DFT results

Crystal; Symmetry; System; Theory; Remark; Result
MoRb2OCl5; I4mm; -; r²SCAN; -; volume 27.3 Å³/atom
SnTiZrSe6; P3m1; -; HSE06; doubtful: it includes the strain energy of another functional's geometry; formation energy -1.04 eV/atom
AuGe4P2; C2/m; -; HSE06; -; density of states within about 0.2 eV of the Fermi level 0.230 states/eV per atom
TaCaO2; C2/m; -; sX-LDA; -; calculated band gap 0.00 eV
ordered SnSe0.5Te0.5; Cm; under uniaxial strain of +1% in the [100] direction, other dimensions fixed; rev-vdW-DF2; -; calculated band gap 0.26 eV
Y4CaBaO8; F-43m; -; PBEsol; -; bulk modulus 116 GPa
Sr4SbNBr2; P21/m; -; PET-OMat-S (machine-learned potential); -; volume 32.3 Å³/atom
SrPdSb2O6; R3; -; PBEsol; doubtful: two programs disagree under PBEsol; volume 14.5 Å³/atom
InAuMg2S4; I-42m; -; PBEsol; -; mean electron effective mass 0.16 m_e
Al2InN2As; P3m1; -; HSE06; -; calculated band gap 0.00 eV
S7O6F30; R-3; -; r²SCAN; doubtful: it includes the strain energy of another functional's geometry; formation energy -1.60 eV/atom
CrO; P42/mmc; -; HSE06; -; net magnetic moment 0.00 μB/atom